Simulation summary

Within HSE06 hybrid DFT, the Cr3CoMg2S8 (01-12) surface (No. 166) (half a plane of Cr termination above 2 S, from the bulk band edges) is found to have an electron affinity χ of 4.8 eV.

Interstitial H in Sr2B5O9(OH)·H2O (P1) (in the growth that favours it most) was studied in r2SCAN with HSE06 band edges, where its formation energy in the +1 charge state with the Fermi level at the valence band maximum equals -2.20 eV and its formation energy in the -1 charge state with the Fermi level at the valence band maximum equals 5.82 eV.

Sr vacancy in Sr2MgMoO6 (I4/m) was studied in r2SCAN with HSE06 band edges, where its (2+/1+) charge transition level above the VBM equals 0.86 eV, its (2+/1+) charge transition level below the CBM equals 2.68 eV, its (1−/2−) charge transition level above the VBM equals 1.06 eV and its (1−/2−) charge transition level below the CBM equals 2.48 eV.

Within r2SCAN meta-GGA, the (0001) surface of Hf2TlC (P63/mmc) (ending in Hf over C) is found to have a work function Φ of 4.7 eV.

Within r2SCAN with HSE06 band edges, Na(Ca) in aragonite calcium carbonate (No. 62) (under the most favorable growth conditions for the defect) (remark: further charges may be stable) is found to have a defect formation energy with E_F halfway between the VBM and CBM of -0.56 eV.

Within r2SCAN meta-GGA, the (100) surface of La2Ni5C3 (P4/mbm) (ending in Ni over La) is found to have a tensile surface stress τ averaged over in-plane directions of 2.0 N/m.

V(Cd) in Zn3CdSe4 (No. 215) was studied in r2SCAN with HSE06 band edges (remark: further charges may be stable), where its zero-phonon line (ZPL) for electron capture at q = -1 equals 1.08 eV, its Franck–Condon shift for electron capture at charge -1 equals 0.47 eV, its ⟨ħω⟩ (e⁻ capture, initial q = -1) equals 17 meV, its lower-bound estimate of the Huang–Rhys parameter S for electron trapping in charge state -1 equals 27.5, its classical activation energy for non-radiative electron capture by a centre of charge -1 equals 0.21 eV and its PL peak position for radiative electron capture by the -1 charge state equals 0.62 eV.

Within r2SCAN+rVV10 with HSE06 band edges, I on Se's site in AgGaP2Se6 (P-31c) is found to have a number of unpaired electrons (q = +1) of 0.00, a number of unpaired electrons (q = 0) of 1 and a number of unpaired electrons (q = -1) of 0.00.

Within r2SCAN+rVV10, the PNF2 (110) surface (No. 36) (F termination above F and P) is found to have a surface formation energy of 0.1 J/m2.

the thiospinel Ir2CuS4 (111) surface (No. 227) (Ir termination above Cu) was studied in r2SCAN meta-GGA, where its work function Φ equals 4.4 eV.

Within r2SCAN meta-GGA, the (11-20) surface of Mg3WO6 (R-3) (ending in half a plane of Mg over O, from the bulk band edges) is found to have a VBM depth below vacuum of 5.7 eV.

Within r2SCAN meta-GGA, the Bi2GdO4I (102) surface (No. 123) (O termination above O and GdBi2I) is found to have a surface formation energy of 0.5 J/m2.

Within r2SCAN with HSE06 band edges, Hf(i) in hafnium vanadate (No. 205) (under the most favorable growth conditions for the defect) (remark: further charges may be stable) is found to have a defect formation energy with E_F halfway between the VBM and CBM of 0.62 eV.

A random substitutional alloy of Dy0.25In0.75TaO4 (No. 13) was studied in HSE06 hybrid DFT (remark: 4f levels left out), where its calculated smallest valence-to-conduction band separation at the same k-point equals 5.61 eV.

Within r2SCAN with HSE06 band edges, V(S) in In5Bi3S12 (No. 12) (4i site, fractional coordinates 0.19, 0, 0.35, growth regime where this defect forms most readily) (remark: further charges may be stable) is found to have a formation energy in the +2 charge state with the Fermi level at the valence band maximum of -2.29 eV and a formation energy in the 0 charge state with the Fermi level at the valence band maximum of 0.90 eV.

Within HSE06 hybrid DFT, N(O) in lutetium digermanate (No. 2) (2i site at (0.04, 0.9, 0.64)) is found to have a (3+/2+) charge transition level above the VBM of 0.73 eV, a (3+/2+) charge transition level below the CBM of 4.57 eV, a (0/1−) charge transition level above the VBM of 2.13 eV and a (0/1−) charge transition level below the CBM of 3.18 eV.

Within HSE06 hybrid DFT, Sn(Sb) in GeSb4S7 (No. 11) (site multiplicity 2, Wyckoff letter e, coordinates 0.85 0.25 0.45) is found to have a (1+/1−) charge transition level above the VBM of 0.50 eV and a (1+/1−) charge transition level below the CBM of 1.13 eV.

Li(Sr) in Cu2SrGeS4 (No. 154) was studied in r2SCAN with HSE06 band edges, where its (0/1−) charge transition level above the VBM equals 0.08 eV and its (0/1−) charge transition level below the CBM equals 2.31 eV.

V(Te) in trigonal GST147 (2d position, fractional coordinates 1/3, 2/3, 0.65, growth conditions that best promote this defect) was studied in r2SCAN+rVV10 with HSE06 band edges (remark: further charges may be stable), where its defect formation energy with E_F halfway between the VBM and CBM equals 1.33 eV.

Within HSE06 hybrid DFT, the Ga2SeS (0001) surface (No. 164) (Se termination above Ga, from the bulk band edges) is found to have a VBM depth below vacuum of 5.7 eV.

Within r2SCAN+rVV10 with HSE06 band edges, Tb vacancy in Sr2TbAlSe5 (Cmc21) (remark: further charges may be stable) is found to have a zero-phonon line (ZPL) for electron capture at q = -2 of 0.99 eV, a Franck–Condon shift for electron capture at charge -2 of 0.63 eV, a ⟨ħω⟩ (e⁻ capture, initial q = -2) of 18 meV, a lower-bound estimate of the Huang–Rhys parameter S for electron trapping in charge state -2 of 35.5 and a classical activation energy for non-radiative electron capture by a centre of charge -2 of 0.05 eV.

the GaTa2C (0001) surface (No. 160) (Ta termination above C) was studied in r2SCAN meta-GGA, where its work function Φ equals 5.1 eV.

Within PBE0, a nearest-neighbor B(Si)–P(Si) pair in beta-trisilicon tetranitride is found to have a metastable (2−/3−) charge transition level above the VBM of 6.02 eV.

the monoclinic double perovskite strontium cobalt tungstate (001) surface (half a plane of Sr termination above O) was studied in r2SCAN+U, where its surface formation energy equals 1.3 J/m2.